First-principles data

Crystal, Space group, Theory, Result
Sc₂GaTe, "Cmcm, #63", DFT-HSE06, theoretical density 5.31 g/cm^3; signed distance to the hull of all other phases (positive above) 1 meV/atom
Fe2Co3Ge, P-3m1, DFT-r2SCAN, formation enthalpy -0.21 eV/atom
ScGaO₃, "C2/m, #12", DFT-HSE06, net spin moment 0.00 μB per atom
LaAsP₄, "P2₁/m, #11", r2SCAN+rVV10, shear modulus 30 GPa; Young's modulus (Y) 77 GPa